(allyl)(cyclopentadienyl)palladium adsorbed on α-cristobalite SiO2(101) with 4.9 single silanols per nm², coverage 0.61 per nm², intact
functional: r2SCAN+rVV10
shortest bond from adsorbate Pd to surface H: 2.33 Å
largest change in Pd-C bond length on adsorption: 0.085 Å
largest change in C-C bond length on adsorption: -0.031 Å